α-cristobalite SiO2(101) with 4.9 single silanols per nm², surface O atom (bonded to Si; accepting an H bond from N, accepting 2 H bonds from O; 0.1 Å below the adsorbate-free surface's top heavy atom) beside reacted Ta(NtBu)(NMe2)3 (turned into C10H29N4Ta (with H2 from the slab, on O)), coverage 0.61 per nm² by r2SCAN+rVV10 (remark: other products may be lower) → bond length O-Si 1.58 Å, shortest hydrogen-bond length from H to its acceptor (accepted from O) 1.81 Å, hydrogen-bond length from H to its acceptor (accepted from N) 1.80 Å